Relaxed structures from a DFT study of these cases:
- a 2-atom Ni cluster on α-cristobalite SiO2(101) with 2.4 OSiMe3 and 2.4 OH per nm²
- a single Ni adatom on α-cristobalite SiO2(101) with 2.4 OSiMe3 and 2.4 OH per nm²
- a 3-atom Ni cluster on α-cristobalite SiO2(101) with 2.4 OSiMe3 and 2.4 OH per nm²
- a 4-atom Ni cluster on α-cristobalite SiO2(101) with 2.4 OSiMe3 and 2.4 OH per nm²
- a 5-atom Ni cluster on α-cristobalite SiO2(101) with 2.4 OSiMe3 and 2.4 OH per nm²
- a 6-atom Ni cluster on α-cristobalite SiO2(101) with 2.4 OSiMe3 and 2.4 OH per nm²

They can include metastable forms and reference structures, such as a clean host or a free molecule. Learned potentials proposed many of the starting structures, and made any amorphous part.

A slab (C12H48Ni2O64Si36, net moment 2 μB), relaxed in rev-vdW-DF2 with the first 40 atoms held:
162
Lattice="12.8567 0 0 -2.0524 12.6918 0 0 0 30.6" pbc="T T F"
H 7.08 2.814 2
H 3.353 5.987 2
H -0.375 9.16 2
H 8.755 12.333 2
H 1.73 0.184 2.474
H 10.859 3.357 2.474
H 7.132 6.53 2.474
H 3.405 9.703 2.474
O 5.86 1.102 3.332
O 2.133 4.275 3.332
O 11.262 7.448 3.332
O 7.535 10.621 3.332
Si 6.589 2.542 3.355
Si 2.862 5.715 3.355
Si -0.866 8.888 3.355
Si 8.264 12.061 3.355
Si 2.254 0.294 3.843
O 9.266 0.518 3.774
Si 11.383 3.467 3.843
O 5.539 3.691 3.774
Si 7.656 6.64 3.843
O 1.812 6.864 3.774
Si 3.929 9.813 3.843
O 10.942 10.037 3.774
O 0 2.816 3.898
O 9.129 5.989 3.898
O 5.402 9.162 3.898
O 1.675 12.335 3.898
Si 5.232 0.017 4.345
O 2.383 1.84 4.29
Si 1.505 3.19 4.345
O 11.512 5.013 4.29
Si 10.634 6.363 4.345
O 7.785 8.186 4.29
Si 6.907 9.536 4.345
O 4.058 11.358 4.29
O 7.806 2.577 4.414
O 4.078 5.75 4.414
O 0.351 8.923 4.414
O 9.48 12.096 4.414
Si 9.105 1.719 4.853
O 10.42 2.671 4.891
Si 5.377 4.888 4.865
O 6.688 5.846 4.892
Si 1.649 8.065 4.86
O 2.965 9.017 4.893
Si 10.778 11.23 4.874
O -0.764 12.187 4.892
O 10.678 7.011 5.839
O 5.284 0.636 5.852
O 1.542 3.803 5.861
O 6.913 10.151 5.863
O 8.872 1.108 6.331
O 5.162 4.273 6.352
O 1.411 7.492 6.359
O 10.572 10.625 6.371
O 9.609 5.046 7.207
O 2.147 11.362 7.24
Si 4.85 0.168 7.342
O 0.518 1.843 7.292
Si 10.247 6.539 7.334
O 5.887 8.196 7.298
Si 1.135 3.344 7.37
Si 6.499 9.701 7.373
O 11.112 0.543 7.662
O 7.384 3.719 7.726
O 3.633 6.902 7.684
Si 9.61 1.142 7.775
Si 5.867 4.283 7.82
Si 2.129 7.486 7.816
O -0.115 10.055 7.81
O 3.696 1.151 7.926
O 9.121 7.546 7.932
Si -1.636 10.646 7.867
O 0 4.335 7.982
O 5.371 10.693 8.007
Si 12.566 0.869 8.322
Si 8.881 4.051 8.276
O 11.533 6.577 8.32
Si 5.104 7.193 8.318
Si 1.39 10.387 8.294
O 6.108 0.223 8.36
O 9.713 2.657 8.368
O 2.421 3.412 8.364
O 5.922 5.794 8.431
O 7.78 9.774 8.363
O 2.204 8.996 8.463
O -1.528 12.159 8.458
O 8.743 0.214 8.769
O 5.02 3.315 8.803
O 1.278 6.54 8.807
Si 3.636 2.465 8.897
Si -0.101 5.676 8.904
Si 8.98 8.833 8.93
O 10.346 9.72 8.867
Si 5.319 12.048 8.921
O 12.464 1.494 9.824
O 8.904 4.681 9.78
O 5.022 7.778 9.837
O 1.399 11.146 9.788
H 1.114 12.083 9.803
H 12.068 2.374 9.937
H 8.46 5.532 9.928
H 4.62 8.651 9.986
H -0.253 8.337 10.335
O 3.406 1.935 10.404
O 8.664 8.31 10.416
O -0.321 5.291 10.457
O 5.158 11.725 10.495
H 7.935 2.211 10.686
H 6.22 1.841 10.986
H 10.982 7.984 10.956
H 10.096 0.197 11.134
H 3.846 4.973 11.086
C -0.812 8.003 11.222
C 7.232 1.77 11.41
H 0.938 3.525 11.512
H 2.246 6.725 11.473
H 6.3 9.833 11.481
H 5.273 4.05 11.617
H 6.935 5.962 11.653
Ni 1.507 10.546 11.705
C 4.22 4.272 11.849
Si -0.192 6.338 11.789
Si 5.641 12.69 11.811
Si 3.25 2.669 11.924
Si 8.083 8.139 11.982
H -0.655 8.765 12.004
C 7.499 12.582 12.039
H 8.631 5.669 12.136
H 0.936 1.885 12.203
C 1.426 2.871 12.247
H 5.619 8.352 12.186
C 6.47 9.046 12.227
H 7.268 2.398 12.316
C 7.762 6.322 12.287
C 1.585 6.517 12.327
H 7.833 11.573 12.316
H 4.195 4.796 12.818
H 9.853 0.571 12.852
H 10.58 5.489 12.87
H 1.968 5.636 12.856
H 9.663 9.84 12.892
H 1.654 7.386 13.002
H 3.678 11.878 13.119
H 3.569 0.522 13.155
C 3.965 1.549 13.226
H 5.06 1.498 13.18
C 11.638 5.574 13.151
C 9.348 8.825 13.178
H 6.472 9.517 13.221
H 1.258 3.29 13.251
H 7.434 6.198 13.332
H 10.251 8.208 13.26
C 4.748 12.048 13.316
H 12.005 4.564 13.389
H 5.166 11.09 13.652
Ni 1.299 10.247 13.774
H 6.888 0.072 14.149
H 11.701 6.181 14.067
H 3.692 1.942 14.219
H 8.889 8.887 14.178

A slab (C12H48Ni3O64Si36, net moment 2 μB), relaxed in r2SCAN+rVV10 with the first 40 atoms held:
163
Lattice="12.8567 0 0 -2.0524 12.6918 0 0 0 30.6" pbc="T T F"
H 7.08 2.814 2
H 3.353 5.987 2
H -0.375 9.16 2
H 8.755 12.333 2
H 1.73 0.184 2.474
H 10.859 3.357 2.474
H 7.132 6.53 2.474
H 3.405 9.703 2.474
O 5.86 1.102 3.332
O 2.133 4.275 3.332
O 11.262 7.448 3.332
O 7.535 10.621 3.332
Si 6.589 2.542 3.355
Si 2.862 5.715 3.355
Si -0.866 8.888 3.355
Si 8.264 12.061 3.355
Si 2.254 0.294 3.843
O 9.266 0.518 3.774
Si 11.383 3.467 3.843
O 5.539 3.691 3.774
Si 7.656 6.64 3.843
O 1.812 6.864 3.774
Si 3.929 9.813 3.843
O 10.942 10.037 3.774
O 0 2.816 3.898
O 9.129 5.989 3.898
O 5.402 9.162 3.898
O 1.675 12.335 3.898
Si 5.232 0.017 4.345
O 2.383 1.84 4.29
Si 1.505 3.19 4.345
O 11.512 5.013 4.29
Si 10.634 6.363 4.345
O 7.785 8.186 4.29
Si 6.907 9.536 4.345
O 4.058 11.358 4.29
O 7.806 2.577 4.414
O 4.078 5.75 4.414
O 0.351 8.923 4.414
O 9.48 12.096 4.414
Si 9.107 1.717 4.84
Si 5.376 4.893 4.847
Si 1.649 8.072 4.832
Si 10.777 11.234 4.847
O 10.403 2.68 4.866
O 6.683 5.843 4.866
O 2.958 9.017 4.864
O -0.775 12.189 4.863
O 5.274 0.648 5.834
O 1.486 3.82 5.846
O 10.678 6.986 5.834
O 6.959 10.156 5.839
O 8.934 1.077 6.307
O 5.175 4.311 6.341
O 1.424 7.499 6.316
O 10.576 10.599 6.316
O 2.031 11.466 7.201
Si 4.78 0.229 7.312
O 0.353 1.978 7.286
O 9.499 5.191 7.317
Si 10.219 6.644 7.338
O 5.869 8.274 7.277
Si 6.496 9.762 7.333
Si 1.038 3.434 7.358
O 3.626 6.968 7.659
O 11.074 0.547 7.835
Si 9.59 1.159 7.782
O 7.314 3.786 7.808
Si 5.806 4.366 7.825
Si 2.137 7.577 7.756
O 9.146 7.732 7.844
O -0.128 10.046 7.776
Si -1.608 10.701 7.784
O 5.371 10.801 7.845
O 3.694 1.29 7.854
O -0.012 4.496 7.987
O 9.676 2.715 8.225
O -1.437 12.241 8.216
O 6.024 0.246 8.339
Si 12.582 0.9 8.33
O 2.334 3.472 8.323
Si 8.83 4.073 8.253
O 11.481 6.674 8.337
Si 5.084 7.277 8.279
O 2.24 9.093 8.324
Si 1.359 10.45 8.272
O 5.888 5.879 8.397
O 7.723 9.847 8.375
O 8.627 0.326 8.763
Si 3.56 2.564 8.839
O 4.913 3.455 8.806
O 1.258 6.689 8.756
O 10.312 9.902 8.828
Si 5.257 12.086 8.823
Si -0.106 5.834 8.892
Si 8.991 8.975 8.872
O -0.138 1.416 9.835
O 8.916 4.528 9.84
O 4.997 7.883 9.78
O 1.39 11.098 9.76
H 4.656 8.776 9.897
H 0.932 11.935 9.889
H 8.498 5.337 10.16
H 0.087 8.687 10.249
O 3.297 2.04 10.338
O 8.755 8.402 10.347
O 5.088 11.589 10.344
H 11.98 1.806 10.393
O -0.275 5.6 10.479
H 7.469 1.984 10.814
H 11.301 8.427 10.822
H 5.751 1.554 10.951
Ni 10.1 3.41 11.044
C -0.507 8.389 11.115
H 2.448 6.938 11.22
H 0.966 3.792 11.349
H 3.974 4.906 11.328
H 9.671 0.048 11.427
C 6.721 1.496 11.447
H 6.412 9.839 11.494
H 7.287 5.994 11.695
Si 0.02 6.708 11.705
Si 5.196 12.437 11.777
Si 3.106 2.645 11.869
H 5.259 3.825 11.861
Si 8.263 8.247 11.918
H -0.343 9.145 11.887
C 4.225 4.122 12.046
H 5.795 8.278 12.027
Ni 10.357 1.473 12.144
H 0.742 2.148 12.125
C 1.31 3.111 12.141
Ni 11.954 3.075 12.095
H 9.021 5.838 12.098
C 1.836 6.769 12.109
C 6.588 9.009 12.18
C 8.113 6.422 12.276
C 6.975 12.531 12.35
H 6.681 2.066 12.379
H 2.185 5.859 12.596
H 3.085 11.461 12.561
H 9.668 10.119 12.698
H 2.941 0.391 12.846
H 2.019 7.6 12.797
H 7.377 11.639 12.832
H 4.171 4.557 13.047
C 9.496 9.09 13.027
C 4.098 11.525 12.965
H 9.08 0.691 13.1
H 4.555 1.056 13.114
C 3.495 1.302 13.087
H 1.222 3.586 13.127
H 10.866 6.121 13.063
H 10.46 8.585 13.055
H 4.46 10.506 13.111
C -0.914 6.164 13.219
H 6.513 9.39 13.202
H 7.85 6.267 13.326
H -0.608 5.164 13.546
H 4.048 12.01 13.942
H -0.715 6.857 14.043
H 9.107 9.128 14.048
H 3.196 1.61 14.092

A slab (C12H48Ni3O64Si36, net moment 2 μB), relaxed in r2SCAN+rVV10 with the first 40 atoms held:
163
Lattice="12.8567 0 0 -2.0524 12.6918 0 0 0 30.6" pbc="T T F"
H 7.08 2.814 2
H 3.353 5.987 2
H -0.375 9.16 2
H 8.755 12.333 2
H 1.73 0.184 2.474
H 10.859 3.357 2.474
H 7.132 6.53 2.474
H 3.405 9.703 2.474
O 5.86 1.102 3.332
O 2.133 4.275 3.332
O 11.262 7.448 3.332
O 7.535 10.621 3.332
Si 6.589 2.542 3.355
Si 2.862 5.715 3.355
Si -0.866 8.888 3.355
Si 8.264 12.061 3.355
Si 2.254 0.294 3.843
O 9.266 0.518 3.774
Si 11.383 3.467 3.843
O 5.539 3.691 3.774
Si 7.656 6.64 3.843
O 1.812 6.864 3.774
Si 3.929 9.813 3.843
O 10.942 10.037 3.774
O 0 2.816 3.898
O 9.129 5.989 3.898
O 5.402 9.162 3.898
O 1.675 12.335 3.898
Si 5.232 0.017 4.345
O 2.383 1.84 4.29
Si 1.505 3.19 4.345
O 11.512 5.013 4.29
Si 10.634 6.363 4.345
O 7.785 8.186 4.29
Si 6.907 9.536 4.345
O 4.058 11.358 4.29
O 7.806 2.577 4.414
O 4.078 5.75 4.414
O 0.351 8.923 4.414
O 9.48 12.096 4.414
Si 9.104 1.724 4.833
Si 5.378 4.893 4.849
Si 1.649 8.069 4.836
Si 10.78 11.23 4.85
O 10.411 2.672 4.866
O 6.681 5.847 4.864
O 2.956 9.015 4.863
O -0.783 12.2 4.866
O 5.27 0.658 5.826
O 1.493 3.798 5.849
O 10.675 7.009 5.824
O 6.94 10.162 5.842
O 8.891 1.129 6.311
O 5.195 4.311 6.343
O 1.434 7.468 6.314
O 10.619 10.571 6.316
O 2.009 11.541 7.245
Si 4.773 0.295 7.322
O 9.562 5.159 7.269
Si 10.199 6.643 7.318
O 5.777 8.328 7.275
Si 6.458 9.791 7.34
Si 1.08 3.517 7.382
O 0.365 2.07 7.477
O 11.055 0.587 7.727
O 3.601 6.92 7.717
Si 9.568 1.217 7.766
O 3.72 1.413 7.817
O 7.362 3.803 7.795
Si 5.86 4.394 7.815
Si 2.141 7.609 7.756
O 9.084 7.693 7.824
Si -1.598 10.665 7.801
O 0.023 4.611 7.922
O -0.105 10.062 7.873
O 5.373 10.858 7.882
O 2.312 9.142 8.22
O -1.496 12.233 8.186
O 6.036 0.324 8.327
Si 12.535 0.871 8.285
O 9.712 2.74 8.288
O 2.376 3.591 8.33
Si 8.868 4.117 8.294
O 5.946 5.925 8.345
O 11.453 6.748 8.329
Si 5.071 7.28 8.284
Si 1.402 10.489 8.322
O 7.697 9.828 8.376
O 8.648 0.368 8.766
Si 3.598 2.656 8.841
O 4.959 3.533 8.833
O 1.207 6.829 8.813
O 10.297 9.839 8.803
Si 5.252 12.159 8.839
Si -0.124 5.919 8.86
Si 8.954 8.934 8.859
O 8.937 4.669 9.815
O 5.019 7.857 9.801
O 1.536 11.126 9.785
O 12.479 1.191 9.912
H 4.61 8.717 9.944
H 8.397 5.428 10.052
H 12.269 2.077 10.227
O 3.296 2.145 10.324
O 8.742 8.369 10.344
O -0.337 5.527 10.409
H 0.771 11.193 10.431
O 5.091 11.741 10.382
H -0.121 8.651 10.62
H 7.388 2.198 10.657
H 11.019 8.199 10.986
H 5.765 1.667 11.098
H 6.38 9.913 11.137
H 9.742 0.69 11.248
H 6.747 6.129 11.163
Ni -1.781 12.418 11.18
C 6.805 1.685 11.427
H 0.866 3.662 11.412
C -0.811 8.209 11.366
Ni -1.051 10.353 11.373
H 2.183 6.947 11.514
H 3.895 4.842 11.684
Si 5.395 12.659 11.745
Si -0.221 6.47 11.774
Si 8.011 8.164 11.823
Si 3.04 2.538 11.905
C 9.286 0.1 12.047
H 8.226 5.661 12.049
C 7.426 6.399 11.978
C 6.556 9.3 12.018
H 7.756 11.836 12.091
H 3.671 0.177 12.159
H 0.658 2.055 12.179
C 1.25 2.977 12.171
H 5.188 3.752 12.167
H 5.644 8.736 12.22
H 6.87 2.287 12.337
C 4.135 3.988 12.323
C 1.541 6.624 12.337
H -0.745 8.776 12.331
Ni 0.053 12.07 12.379
H 10.524 5.582 12.684
H 1.939 5.69 12.732
H 3.452 11.625 12.836
C 3.417 0.998 12.9
H 6.839 6.318 12.898
H 6.733 9.969 12.86
H 9.474 0.624 12.99
C 11.554 5.649 13.039
H 9.674 9.561 13.01
H 1.123 3.45 13.149
H 1.61 7.379 13.125
C 4.47 11.864 13.15
H 11.905 4.63 13.219
C 9.23 8.571 13.169
H 10.04 7.85 13.261
H 4.006 4.305 13.361
H 2.528 0.721 13.537
H 4.935 10.939 13.489
H 4.27 1.051 13.579
H 11.555 6.179 13.994
H 4.411 12.541 14.006
H 8.697 8.592 14.125

A slab (C12H48Ni3O64Si36, net moment 2 μB), relaxed in r2SCAN+rVV10 with the first 40 atoms held:
163
Lattice="12.8567 0 0 -2.0524 12.6918 0 0 0 30.6" pbc="T T F"
H 7.08 2.814 2
H 3.353 5.987 2
H -0.375 9.16 2
H 8.755 12.333 2
H 1.73 0.184 2.474
H 10.859 3.357 2.474
H 7.132 6.53 2.474
H 3.405 9.703 2.474
O 5.86 1.102 3.332
O 2.133 4.275 3.332
O 11.262 7.448 3.332
O 7.535 10.621 3.332
Si 6.589 2.542 3.355
Si 2.862 5.715 3.355
Si -0.866 8.888 3.355
Si 8.264 12.061 3.355
Si 2.254 0.294 3.843
O 9.266 0.518 3.774
Si 11.383 3.467 3.843
O 5.539 3.691 3.774
Si 7.656 6.64 3.843
O 1.812 6.864 3.774
Si 3.929 9.813 3.843
O 10.942 10.037 3.774
O 0 2.816 3.898
O 9.129 5.989 3.898
O 5.402 9.162 3.898
O 1.675 12.335 3.898
Si 5.232 0.017 4.345
O 2.383 1.84 4.29
Si 1.505 3.19 4.345
O 11.512 5.013 4.29
Si 10.634 6.363 4.345
O 7.785 8.186 4.29
Si 6.907 9.536 4.345
O 4.058 11.358 4.29
O 7.806 2.577 4.414
O 4.078 5.75 4.414
O 0.351 8.923 4.414
O 9.48 12.096 4.414
Si 9.103 1.722 4.841
Si 5.376 4.893 4.848
Si 1.648 8.071 4.832
Si 10.78 11.234 4.849
O 10.412 2.667 4.866
O 6.683 5.843 4.863
O 2.957 9.015 4.863
O -0.778 12.196 4.865
O 1.506 3.826 5.839
O 10.68 6.983 5.836
O 6.976 10.16 5.834
O 5.258 0.605 5.852
O 8.883 1.145 6.33
O 5.169 4.311 6.337
O 1.407 7.478 6.304
O 10.606 10.618 6.332
O 5.806 8.273 7.202
O 0.396 1.966 7.27
Si 1.072 3.438 7.344
O 9.549 5.105 7.258
Si 10.212 6.579 7.324
Si 6.469 9.741 7.307
O 2.029 11.464 7.311
Si 4.783 0.225 7.353
O 3.602 6.923 7.648
Si 2.119 7.548 7.745
O 11.03 0.623 7.76
Si 9.523 1.206 7.807
O 7.324 3.792 7.77
Si 5.825 4.383 7.813
O 9.106 7.632 7.844
Si -1.633 10.664 7.827
O 5.365 10.804 7.804
O 3.724 1.332 7.856
O -0.138 10.077 7.884
O -0.034 4.443 7.96
Si 12.531 0.908 8.234
Si 5.063 7.276 8.239
O 2.341 3.478 8.328
Si 8.813 4.113 8.308
O 11.464 6.627 8.339
O 2.23 9.057 8.304
O -1.562 12.218 8.306
O 6.047 0.251 8.359
O 9.618 2.714 8.381
O 5.909 5.907 8.357
O 7.685 9.765 8.367
Si 1.368 10.435 8.381
O 1.234 6.647 8.733
O 8.641 0.283 8.78
O 4.929 3.501 8.815
O 10.269 9.814 8.801
Si 5.257 12.052 8.827
Si 3.591 2.593 8.855
Si -0.119 5.783 8.871
Si 8.95 8.888 8.856
O 4.989 7.919 9.725
O 12.626 1.391 9.809
O 8.832 4.735 9.805
H 4.587 8.787 9.835
H 8.509 5.633 9.926
O 1.477 11.031 9.864
H 12.312 2.243 10.13
O 8.716 8.31 10.331
H 0.006 8.503 10.253
O 5.101 11.483 10.321
O 3.323 2.105 10.352
O -0.266 5.447 10.442
H 0.718 11.287 10.448
H 7.415 1.846 10.938
H 11.271 8.199 10.919
Ni -1.409 12.568 10.867
H 5.712 1.391 11.043
H 2.481 6.871 11.098
C -0.521 8.182 11.154
C 6.676 1.315 11.547
H 1.008 3.752 11.452
H 4.139 4.811 11.526
H 6.275 9.541 11.643
Si 0.088 6.512 11.695
H 7.599 12.516 11.687
Si 5.139 12.24 11.808
Si 3.151 2.581 11.928
Si 8.368 8.264 11.945
H -0.313 8.952 11.91
H 5.372 3.661 12.02
C 1.916 6.653 12.006
H 5.943 7.851 11.995
H 9.631 6.133 12.132
C 1.388 3.085 12.228
C 4.348 3.984 12.208
H 7.89 5.859 12.193
C 6.591 8.691 12.248
Ni -1.762 10.89 12.202
H 3.723 0.211 12.29
H 0.77 2.181 12.263
H 9.375 10.493 12.284
H 3.006 11.159 12.403
H 6.609 1.839 12.503
H 2.331 5.759 12.468
C 8.691 6.528 12.519
Ni 0.057 12.253 12.483
C 6.882 12.251 12.47
H 2.076 7.486 12.699
C 9.47 9.505 12.825
H 10.508 9.129 12.873
C 3.981 11.266 12.888
H 7.186 11.294 12.893
C 3.52 1.083 12.992
H 11.447 5.025 13.017
H 4.375 10.263 13.061
H 1.287 3.592 13.192
H 4.292 4.372 13.229
C -0.755 5.869 13.236
H 9.027 0.31 13.259
H 6.438 8.941 13.302
H 4.408 1.137 13.623
H 8.731 6.476 13.61
H 2.656 0.867 13.677
H 11.499 6.643 13.715
H 9.138 9.68 13.851
H 3.83 11.739 13.861
H -0.015 5.533 13.965

A slab (C12H48Ni3O64Si36, net moment 2 μB), relaxed in r2SCAN+rVV10 with the first 40 atoms held:
163
Lattice="12.8567 0 0 -2.0524 12.6918 0 0 0 30.6" pbc="T T F"
H 7.08 2.814 2
H 3.353 5.987 2
H -0.375 9.16 2
H 8.755 12.333 2
H 1.73 0.184 2.474
H 10.859 3.357 2.474
H 7.132 6.53 2.474
H 3.405 9.703 2.474
O 5.86 1.102 3.332
O 2.133 4.275 3.332
O 11.262 7.448 3.332
O 7.535 10.621 3.332
Si 6.589 2.542 3.355
Si 2.862 5.715 3.355
Si -0.866 8.888 3.355
Si 8.264 12.061 3.355
Si 2.254 0.294 3.843
O 9.266 0.518 3.774
Si 11.383 3.467 3.843
O 5.539 3.691 3.774
Si 7.656 6.64 3.843
O 1.812 6.864 3.774
Si 3.929 9.813 3.843
O 10.942 10.037 3.774
O 0 2.816 3.898
O 9.129 5.989 3.898
O 5.402 9.162 3.898
O 1.675 12.335 3.898
Si 5.232 0.017 4.345
O 2.383 1.84 4.29
Si 1.505 3.19 4.345
O 11.512 5.013 4.29
Si 10.634 6.363 4.345
O 7.785 8.186 4.29
Si 6.907 9.536 4.345
O 4.058 11.358 4.29
O 7.806 2.577 4.414
O 4.078 5.75 4.414
O 0.351 8.923 4.414
O 9.48 12.096 4.414
Si 9.104 1.722 4.834
Si 5.377 4.892 4.849
Si 1.649 8.068 4.84
O 10.411 2.673 4.868
O 6.681 5.848 4.867
O 2.957 9.017 4.866
Si 10.775 11.225 4.859
O -0.781 12.191 4.87
O 5.259 0.644 5.833
O 1.551 3.838 5.829
O 10.671 7.017 5.821
O 6.927 10.182 5.831
O 8.891 1.123 6.312
O 5.196 4.307 6.342
O 1.44 7.477 6.323
O 10.595 10.574 6.338
Si 4.802 0.28 7.343
O 0.386 2.045 7.3
Si 1.105 3.491 7.338
O 9.531 5.214 7.306
Si 10.233 6.669 7.333
O 5.872 8.344 7.344
Si 6.501 9.832 7.348
O 2.085 11.502 7.318
O 11.075 0.594 7.711
O 3.651 6.955 7.672
Si 9.59 1.233 7.758
O 3.723 1.368 7.848
O 7.364 3.789 7.796
Si 5.861 4.383 7.814
Si 2.165 7.582 7.761
O -0.087 10.065 7.808
Si -1.564 10.702 7.8
O 0.017 4.548 7.884
O 9.185 7.774 7.869
O 5.408 10.878 7.912
O -1.447 12.276 8.143
Si 12.57 0.909 8.206
O 9.744 2.767 8.248
O 6.085 0.363 8.319
O 2.36 3.528 8.344
Si 8.865 4.124 8.299
O 11.523 6.723 8.298
Si 5.108 7.283 8.296
O 2.29 9.099 8.293
O 7.793 9.942 8.313
O 5.962 5.912 8.351
Si 1.4 10.46 8.357
O 8.689 0.397 8.786
O 4.952 3.518 8.821
Si -0.085 5.848 8.836
O 1.275 6.721 8.793
Si 3.604 2.62 8.861
Si 8.982 9.017 8.884
O 10.364 9.917 8.908
Si 5.288 12.192 8.855
O 12.586 1.344 9.803
O 8.927 4.632 9.836
O 5.014 7.824 9.824
O 1.42 11.074 9.839
H 4.596 8.677 9.98
H 12.283 2.214 10.087
H 8.303 5.303 10.13
H -0.394 8.439 10.274
O 3.339 2.127 10.361
O -0.31 5.421 10.373
O 8.647 8.485 10.35
H 0.583 11.152 10.371
O 5.103 11.787 10.397
H 7.559 2.237 10.675
H 10.823 7.867 10.694
Ni -1.539 10.366 10.831
H 5.872 1.805 10.967
C -1.033 8.053 11.08
Ni -1.572 12.656 11.074
H 3.719 5.087 11.222
H 6.783 6.171 11.171
H 9.785 0.515 11.341
H 6.276 9.966 11.273
C 6.877 1.77 11.39
H 0.804 3.591 11.399
H 2.04 7.109 11.565
Si -0.332 6.44 11.7
Si 7.412 0.023 11.767
H 5.123 4.164 11.753
Si 3.112 2.758 11.88
Si 7.973 8.235 11.85
H -1.065 8.809 11.899
C 4.068 4.359 11.959
H 8.302 5.746 12.029
C 7.466 6.446 11.983
C 6.461 9.284 12.102
C 9.231 0.075 12.175
H 0.801 2.003 12.227
C 1.288 2.99 12.17
H 5.576 8.658 12.224
H 6.89 2.385 12.294
C 1.382 6.731 12.351
H 7.627 11.796 12.384
H 10.439 5.441 12.556
Ni -0.65 11.438 12.572
H 1.829 5.828 12.764
H 3.288 11.847 12.751
H 3.303 0.552 12.91
H 4 4.826 12.944
H 6.898 6.315 12.908
H 9.4 0.712 13.048
C 11.444 5.596 12.953
H 9.647 9.663 12.986
H 6.576 9.884 13.006
C 3.711 1.543 13.146
H 1.118 3.477 13.135
H 1.347 7.484 13.144
C 4.322 11.93 13.095
H 4.795 1.468 13.192
H 11.856 4.612 13.188
H 10.048 7.957 13.207
C 9.222 8.666 13.157
H 4.674 10.926 13.33
H 11.366 6.157 13.885
H 4.326 12.514 14.018
H 3.345 1.827 14.136
H 8.726 8.668 14.132

A slab (C12H48Ni3O64Si36, net moment 2 μB), relaxed in r2SCAN+rVV10 with the first 40 atoms held:
163
Lattice="12.8567 0 0 -2.0524 12.6918 0 0 0 30.6" pbc="T T F"
H 7.08 2.814 2
H 3.353 5.987 2
H -0.375 9.16 2
H 8.755 12.333 2
H 1.73 0.184 2.474
H 10.859 3.357 2.474
H 7.132 6.53 2.474
H 3.405 9.703 2.474
O 5.86 1.102 3.332
O 2.133 4.275 3.332
O 11.262 7.448 3.332
O 7.535 10.621 3.332
Si 6.589 2.542 3.355
Si 2.862 5.715 3.355
Si -0.866 8.888 3.355
Si 8.264 12.061 3.355
Si 2.254 0.294 3.843
O 9.266 0.518 3.774
Si 11.383 3.467 3.843
O 5.539 3.691 3.774
Si 7.656 6.64 3.843
O 1.812 6.864 3.774
Si 3.929 9.813 3.843
O 10.942 10.037 3.774
O 0 2.816 3.898
O 9.129 5.989 3.898
O 5.402 9.162 3.898
O 1.675 12.335 3.898
Si 5.232 0.017 4.345
O 2.383 1.84 4.29
Si 1.505 3.19 4.345
O 11.512 5.013 4.29
Si 10.634 6.363 4.345
O 7.785 8.186 4.29
Si 6.907 9.536 4.345
O 4.058 11.358 4.29
O 7.806 2.577 4.414
O 4.078 5.75 4.414
O 0.351 8.923 4.414
O 9.48 12.096 4.414
Si 9.103 1.723 4.833
Si 5.377 4.892 4.85
Si 1.649 8.068 4.841
O 10.411 2.672 4.868
O 6.681 5.848 4.866
O 2.957 9.017 4.866
Si 10.774 11.226 4.857
O -0.781 12.19 4.87
O 5.255 0.634 5.837
O 1.563 3.844 5.825
O 10.685 7.006 5.826
O 6.929 10.175 5.837
O 8.882 1.123 6.308
O 5.196 4.309 6.344
O 1.434 7.482 6.325
O 10.58 10.581 6.335
Si 4.779 0.298 7.347
O 0.337 2.071 7.265
Si 1.075 3.509 7.322
O 9.473 5.239 7.302
Si 10.204 6.679 7.328
O 5.807 8.369 7.337
Si 6.467 9.843 7.349
O 2.048 11.527 7.349
O 11.05 0.596 7.72
O 3.613 6.953 7.717
Si 9.572 1.249 7.756
O 3.707 1.408 7.821
O 7.333 3.791 7.843
Si 5.836 4.401 7.827
O -0.01 4.589 7.827
Si 2.131 7.594 7.777
O 9.163 7.816 7.809
O -0.116 10.073 7.808
Si -1.586 10.726 7.797
O 5.389 10.915 7.891
O -1.462 12.304 8.12
Si 12.548 0.934 8.19
O 9.735 2.788 8.226
O 6.051 0.382 8.337
Si 8.845 4.137 8.308
O 5.947 5.936 8.342
O 11.461 6.722 8.338
Si 5.078 7.299 8.307
O 2.265 9.116 8.297
O 2.302 3.53 8.363
O 7.736 9.928 8.351
Si 1.364 10.469 8.372
O 8.657 0.433 8.786
O 4.898 3.562 8.83
Si -0.123 5.851 8.83
O 1.219 6.751 8.803
Si 3.567 2.638 8.859
Si 8.956 9.014 8.871
O 10.321 9.946 8.897
Si 5.266 12.216 8.854
O 12.572 1.416 9.773
O 8.944 4.636 9.846
O 5.015 7.841 9.837
O 1.355 11.053 9.868
H 12.287 2.304 10.022
H 4.585 8.686 10.003
H 8.326 5.304 10.16
O 3.314 2.11 10.348
O -0.322 5.349 10.348
O 8.685 8.421 10.328
H 0.498 11.162 10.358
O 5.1 11.801 10.396
H -0.247 8.393 10.462
H 7.508 2.266 10.657
Ni 11.133 10.514 10.737
H 10.912 7.952 10.775
H 5.842 1.786 10.99
Ni 0.381 0.074 11.11
H 6.729 6.175 11.073
C -0.944 7.989 11.205
H 6.347 9.969 11.183
H 9.782 0.676 11.267
H 3.684 5.026 11.319
C 6.858 1.779 11.389
H 0.769 3.494 11.445
Si -0.375 6.293 11.729
H 2.016 6.897 11.74
Si 7.453 0.049 11.752
H 5.094 4.091 11.812
Si 7.975 8.193 11.817
Si 3.091 2.674 11.893
C 7.366 6.433 11.926
C 4.039 4.274 12.029
H 8.161 5.694 12.045
C 9.285 0.154 12.088
H -0.949 8.685 12.055
C 6.538 9.344 12.054
H 0.784 1.889 12.249
C 1.265 2.884 12.202
H 7.735 11.886 12.211
H 6.875 2.394 12.293
H 5.626 8.784 12.269
H 10.335 5.299 12.414
C 1.315 6.491 12.474
Ni -0.816 11.435 12.555
H 3.343 0.419 12.797
H 6.727 6.344 12.809
H 3.403 11.803 12.83
C 11.32 5.404 12.874
H 1.728 5.562 12.861
H 6.735 10.004 12.898
H 9.46 0.737 12.998
H 3.973 4.706 13.03
H 9.691 9.518 13
C 3.7 1.41 13.104
H 11.698 4.397 13.067
C 9.225 8.535 13.148
C 4.442 11.948 13.135
H 4.785 1.379 13.186
H 1.093 3.346 13.178
H 10.016 7.79 13.196
H 1.258 7.205 13.302
H 4.85 10.973 13.397
H 11.204 5.907 13.836
H 4.446 12.568 14.035
H 3.289 1.617 14.096
H 8.713 8.544 14.115
